DFT results

HSE06 gives In on As's site near the interface of HfO2 on In-terminated InAs(001) (5.0 Å into the InAs from interface 2, the lower cation-terminated (001) face of InAs against HfO2, at a site bonded to 4 In) (remark: one site in one model; this method missed its lab check) an isotropic In-115 hyperfine coupling of the atom with the most spin (charge state +1) of -156.2 MHz.

r2SCAN+rVV10 gives the band of the symmetric Si-O stretch of OH bonded to Si (mixed with the Si-O stretch of OH bonded to Si; one mode per cell) on SiO2 (amorphous, surface OH: 4.1 nm⁻²) (slab model with a cell area of 1.5 nm²) (remark: such values missed their lab check in r2SCAN+rVV10; one small patch, and a learned potential made the glass) a harmonic wavenumber of 904 cm-1.

RPBE//rev-vdW-DF2 predicts that the cleavage of CH3NH2* into CH2NH2* and H* on the Al/Cu-terminated (101) surface of θ-phase CuAl2 has an activation barrier from the adsorbed reactant of 1.84 eV and an energy of the transition state relative to the gas-phase reactant of 1.27 eV.

LAK on r2SCAN geometries predicts that an O atom (bonded to 1 In and 3 Zn; 2.77 Å from the defect) at an O vacancy holding two H (charge 0; as two H on metals; the missing O was bonded to 2 In and 2 Zn; nearest metals In at 2.1 Å, Zn at 2.2 Å, Zn at 2.4 Å, In at 2.8 Å and Zn at 3.0 Å) in amorphous indium zinc oxide with an atomic In:Zn ratio of 1:2 (remark: such values missed their lab check; a learned potential made the glass; includes a lasting rearrangement of the glass) has a quadrupole coupling C_Q of ¹⁷O of -1.19 MHz.

r2SCAN + a Boltzmann size-effect model gives Nb3B4 (Immm) ((110) top surface, current in that plane and perpendicular to [1-10], single crystal with fully diffuse surfaces) (remark: not checked against measurements; its bulk resistivity comes from a calculation that missed its lab check) a thin-film resistivity at 295 K (5 nm thick) of 21.9 μΩ cm, a thin-film resistivity at 295 K (10 nm thick) of 16.9 μΩ cm and a thin-film resistivity at 295 K (20 nm thick) of 14.1 μΩ cm.

r2SCAN+rVV10 predicts that the reaction N-H* + InMe3 → N-InMe2* + CH4 (first ligand exchange) on GaN(10-10), with one NH2 on each top Ga and one H on each top N (0.99 nm² cell) (remark: not checked against measurements) has an adsorption energy before reaction (negative if bound) of -1.14 eV, a reaction energy (from the separated reactants to the separated products) of -1.12 eV, a reaction energy (from the separated reactants to the separated products, at the best site found) of -1.95 eV, a reaction energy (from the separated reactants to the adsorbed products, before desorption) of -1.38 eV and a desorption energy of the gaseous product of 0.25 eV.

r2SCAN molecular dynamics gives the recoil ejection of Zn from the surface of bare wurtzite ZnO(10-10) (primary knock-on atom Zn, 0.34 Å deeper than the outermost atom, 3 Zn–O bonds to the slab, directed along the normal toward vacuum, 1.34 nm² cell, 0 K) (remark: not checked against measurements; from the kinematics of one elastic head-on hit from behind, so not a sputtering threshold) a minimum He ion energy to give the threshold recoil of 44.1 eV, a minimum Ne ion energy to give the threshold recoil of 13.3 eV, a minimum Ar ion energy to give the threshold recoil of 10.2 eV, a minimum Kr ion energy to give the threshold recoil of 9.74 eV, a minimum Xe ion energy to give the threshold recoil of 10.8 eV and a minimum electron energy to give the threshold recoil of 233 keV.

r2SCAN predicts that an O atom (bonded to 3 Ga; 3.49 Å from the defect) at an O vacancy holding one H (charge +1; as H on metal; the missing O was bonded to 2 In and 2 Ga; nearest metals Ga at 1.9 Å, In at 2.1 Å, In at 2.3 Å, Ga at 2.5 Å and Ga at 3.7 Å) in amorphous In-Ga oxide (In:Ga = 1:2) (remark: such values missed their lab check; a learned potential made the glass; the structure isn't a minimum in HSE06) has a quadrupole coupling C_Q of ¹⁷O of 6.16 MHz and a field-gradient asymmetry η of 0.28.

r2SCAN on HSE06 geometries gives a substitutional carbon impurity at the phosphorus site next to a substitutional cadmium impurity at the indium site in InP (charge -1, spin 1/2, about C3v symmetry, nucleus: P with 4 In at 2.55 to 2.61 Å, 3.93 Å from the atom with the most spin, mean of 3 alike) a net spin on the atom (in its Voronoi cell) of 0.043 electrons.

LAK on r2SCAN geometries predicts that an In atom (bonded to 5 O; to 6 O without the defect; 2.11 Å from the defect) at an O vacancy with one H 2.8 Å away (charge -1; as H on metal; the missing O was bonded to 4 In; the metals nearest to the vacant site are In at 1.8 Å, In at 2.1 Å, In at 2.1 Å, In at 2.6 Å and In at 3.7 Å) in In2O3 in the amorphous phase (remark: such values missed their lab check, which had only other elements; a learned potential made the glass; it may ionize in a larger cell; metals trap two of the electrons, and in HSE06 such forms are almost never as stable as charge +1) has a quadrupole coupling C_Q of ¹¹⁵In of 271 MHz.

r2SCAN predicts that AlAs (F-43m) (in compression along [111], other stresses relaxed) (remark: not checked against measurements; in r2SCAN an instability sets in before the peak) has an ideal compressive strength (first peak of the true stress) of 26.4 GPa, an engineering compressive strain at the peak stress of 24 % and a ratio of the ideal strength to the Young's modulus of 0.189.

harmonic transition-state theory on r2SCAN+rVV10//rev-vdW-DF2 gives the reaction Al(C2H5)2Cl* → Al(C2H5)2* + Cl* on Al-terminated NiAl(100) (remark: the same calculation in rev-vdW-DF2 missed its lab check on barriers) a log10 of the forward rate constant in s⁻¹ (200 °C) of 10.9, a log10 of the forward rate constant in s⁻¹ (300 °C) of 11.2, a log10 of the forward rate constant in s⁻¹ (400 °C) of 11.4, a log10 of the backward rate constant in s⁻¹ (300 °C, per site at unit coverages) of 8.3 and a log10 of the reaction probability per collision from the gas (300 °C) of 0.0.